First-principles data

Compound  Space group  Case  Functional  Remark  Result
WO<sub>2</sub>Cl<sub>2</sub>  Pmc2<sub>1</sub>  -1% (100) biaxial strain  r2SCAN+rVV10  -  maximum distance from W to its first-shell neighbors 1.773 Å; out-of-plane strain ε<sub>⊥</sub> for the (100) orientation 0.253 %
NiWO4  P2/c  +1% biaxial strain in the (001) plane  HSE  not the ground state  maximum distance from W to its first-shell neighbors 2.127 Å; out-of-plane strain ε<sub>⊥</sub> for the (001) orientation -0.699 %